Within rev-vdW-DF2, the reaction Ir(Cp)* + O* → Ir* + cyclo[CH(O)CHCHCHCH]* on Ir(100) (remark: this method missed its lab check; the saddle is only one stage's, and another may be higher; DFT didn't follow the whole path; the saddle is mainly another motion than the bond's breaking) is found to have an activation barrier from the separately adsorbed reactants of 1.89 eV.